Computed values

When Ba2Rh3O8 [C2/m] is calculated with r²SCAN, the electron DOS mass mde is 5.4 mₑ, the conduction band effective density of states Nc at 300 K is 3.1e+20 per cm³, the energy of the next same-spin conduction band above the lowest conduction band is 0.03 eV, the mh* is 4.8 mₑ, the density of states effective mass of holes is 7.5 mₑ and the effective density of states at the valence band edge at 300 K is 5.1e+20 per cm³. We ran r²SCAN on La2(SeO4)3 [R-3c, no. 167] and found that its electron DOS mass mde is 3.6 mₑ, its conduction band effective density of states Nc at 300 K is 1.7e+20 per cm³, its energy separation to the next conduction band is 0.01 eV, its mh* is 10 mₑ, its density of states effective mass of holes is 15 mₑ and its effective density of states at the valence band edge at 300 K is 1.5e+21 per cm³. We ran r2SCAN+rVV10 on Fr5KH6 [C2/m, no. 12] and found that its electron DOS mass mde is 0.66 mₑ, its conduction band effective density of states Nc at 300 K is 1.3e+19 per cm³, its energy separation to the next conduction band is 0.96 eV, its mh* is 0.75 mₑ, its density of states effective mass of holes is 1.3 mₑ and its effective density of states at the valence band edge at 300 K is 3.6e+19 per cm³. When Zn2(TeO3)F2 [Pnma, no. 62] is calculated with r²SCAN, the electron DOS mass mde is 5.2 mₑ, the conduction band effective density of states Nc at 300 K is 3e+20 per cm³, the energy separation to the next conduction band is 0.00 eV, the mh* is 4.2 mₑ, the density of states effective mass of holes is 12 mₑ and the effective density of states at the valence band edge at 300 K is 1e+21 per cm³. We ran r2SCAN+U on RbGdFeO3 [P21/m] and found that its electron DOS mass mde is 0.56 mₑ, its conduction band effective density of states Nc at 300 K is 1e+19 per cm³, its energy of the next same-spin conduction band above the lowest conduction band is 0.09 eV, its mh* is 4.2 mₑ, its density of states effective mass of holes is 6.5 mₑ and its effective density of states at the valence band edge at 300 K is 4.2e+20 per cm³. We ran r²SCAN on Rb3AgGe4 [Pmmn, no. 59] and found that its electron DOS mass mde is 0.92 mₑ, its conduction band effective density of states Nc at 300 K is 2.2e+19 per cm³, its energy separation to the next conduction band is 0.00 eV, its mh* is 0.43 mₑ, its density of states effective mass of holes is 2.0 mₑ and its effective density of states at the valence band edge at 300 K is 6.8e+19 per cm³. When Sr3Ce2HfAs6 [C2/m, no. 12] is calculated with r2SCAN+rVV10, the electron DOS mass mde is 15 mₑ, the conduction band effective density of states Nc at 300 K is 1.4e+21 per cm³, the energy separation to the next conduction band is 0.00 eV, the mh* is 0.91 mₑ, the density of states effective mass of holes is 1.5 mₑ and the effective density of states at the valence band edge at 300 K is 4.8e+19 per cm³. When Li2UPuBr8 [P2/m] is calculated with r2SCAN+U, the electron DOS mass mde is 13 mₑ, the conduction band effective density of states Nc at 300 K is 1.2e+21 per cm³, the energy of the next same-spin conduction band above the lowest conduction band is 0.15 eV, the E_CBM(opposite spin) − E_CBM is 1.72 eV, the mh* is 44 mₑ and the density of states effective mass of holes is 12 mₑ. When Y2AlVO6 [P2_1/c, no. 14] is calculated with r2SCAN+U, the electron DOS mass mde is 18 mₑ, the conduction band effective density of states Nc at 300 K is 1.9e+21 per cm³, the energy of the next same-spin conduction band above the lowest conduction band is 0.00 eV, the mh* is 9.1 mₑ, the density of states effective mass of holes is 10 mₑ and the effective density of states at the valence band edge at 300 K is 8.1e+20 per cm³. When BaGa2SiO6 [C2/c] is calculated with r²SCAN, the electron DOS mass mde is 0.44 mₑ, the conduction band effective density of states Nc at 300 K is 7.4e+18 per cm³, the energy separation to the next conduction band is 1.55 eV, the mh* is 3.3 mₑ, the density of states effective mass of holes is 3.4 mₑ and the effective density of states at the valence band edge at 300 K is 1.6e+20 per cm³. When BaSc2Se4 [Pnma, no. 62] is calculated with r2SCAN+rVV10, the electron DOS mass mde is 0.69 mₑ, the conduction band effective density of states Nc at 300 K is 1.4e+19 per cm³, the energy separation to the next conduction band is 0.19 eV, the mh* is 0.64 mₑ, the density of states effective mass of holes is 0.92 mₑ and the effective density of states at the valence band edge at 300 K is 2.2e+19 per cm³. We ran r2SCAN+rVV10 on C8H14CuN4O8 [P2_1/c, no. 14] and found that its electron DOS mass mde is 10 mₑ, its conduction band effective density of states Nc at 300 K is 8.4e+20 per cm³, its energy of the next same-spin conduction band above the lowest conduction band is 0.00 eV, its E_CBM(opposite spin) − E_CBM is 1.54 eV, its mh* is 42 mₑ and its density of states effective mass of holes is 11 mₑ. When Tl2Zn3RuF12 [R-3m, no. 166] is calculated with r²SCAN, the electron DOS mass mde is 13 mₑ, the conduction band effective density of states Nc at 300 K is 1.1e+21 per cm³, the energy of the next same-spin conduction band above the lowest conduction band is 0.00 eV, the E_CBM(opposite spin) − E_CBM is 1.82 eV, the density of states effective mass of holes is 15 mₑ and the effective density of states at the valence band edge at 300 K is 1.5e+21 per cm³. We ran r2SCAN+U+rVV10 on Cs2KMnCl6 [I4/mmm] and found that its electron DOS mass mde is 1.9 mₑ, its conduction band effective density of states Nc at 300 K is 6.6e+19 per cm³, its E_CBM(opposite spin) − E_CBM is 2.61 eV, its mh* is 2.3 mₑ, its density of states effective mass of holes is 5.8 mₑ and its effective density of states at the valence band edge at 300 K is 3.5e+20 per cm³. When C3H8ClNO2 [P2_1/c, no. 14] is calculated with r2SCAN+rVV10, the electron DOS mass mde is 6.6 mₑ, the conduction band effective density of states Nc at 300 K is 4.2e+20 per cm³, the energy separation to the next conduction band is 0.00 eV, the mh* is 4.1 mₑ, the density of states effective mass of holes is 5.3 mₑ and the effective density of states at the valence band edge at 300 K is 3.1e+20 per cm³. When NaMgHSe [R-3m, no. 166] is calculated with r²SCAN, the electron DOS mass mde is 1.2 mₑ, the conduction band effective density of states Nc at 300 K is 3.5e+19 per cm³, the energy separation to the next conduction band is 0.72 eV, the mh* is 1.0 mₑ, the density of states effective mass of holes is 2.3 mₑ and the effective density of states at the valence band edge at 300 K is 8.8e+19 per cm³.